Calculated properties

compound	space group	system	functional	remark	result
Al2Ti	Cmmm	off-center Cl on Al's site, the 2d Al site, with the a axis shorter than b	LAK + defect scattering theory	not checked against measurements	Tr(Δρ<sub>0</sub>)/(3c) (c → 0) 35.8 μΩ cm per at.%
H at the coincidence interface of Ir(111) with Ti(0001)	-	one solute atom per 1.02 nm², matched at 16:13 surface cells, rotated by 13.9°, Ti strained by 2.7% and 2.7%	PBEsol	not checked against measurements; an idealized interface, with no sites tried inside the Ti; the interface's composition is only metastable; a lower structure may exist	minimum segregation energy over all sites, relative to an interstitial site in bulk Ir (negative if bound) -1.72 eV
intermetallic MgAu<sub>2</sub>Ga	P6<sub>3</sub>/mmc	grain-boundary-free, perfectly rough surfaces (p = 0), orientationally averaged	PBEsol + a Boltzmann size-effect model	not checked against measurements; its bulk resistivity comes from a calculation that missed its lab check	electrical resistivity at T = 295 K for a square cross-section interconnect line with 5 nm width 44.1 μΩ-cm; electrical resistivity at T = 295 K for a square cross-section interconnect line with 10 nm width 27.3 μΩ-cm; electrical resistivity at T = 295 K for a square cross-section interconnect line with 20 nm width 18.7 μΩ-cm; electrical resistivity at T = 295 K for a square cross-section interconnect line with 50 nm width 13.6 μΩ-cm
HfO<sub>2</sub>/SiO<sub>2</sub> (Al-doped) on Si(001)	-	model's 13 Si atoms bonded to four O in the amorphous SiO2 on the channel's upper face in a stack	PBEsol on HSE06 geometries	atoms' shifts narrowly missed their lab check; one small model of the interface; the frozen core made Si's shifts 12% too large in test molecules; includes this model's interface dipole	avg. initial-state Si 2p CLS vs. mean BE of interior Si 1.32 eV; lowest initial-state contribution to the Si 2p chemical shift from the mean peak position inside the silicon 0.91 eV; maximum initial-state Si 2p CLS with respect to the Si-interior average 1.79 eV